1. SnZn2SiN4 [I-4]: TM calculated bandgap 1.5 eV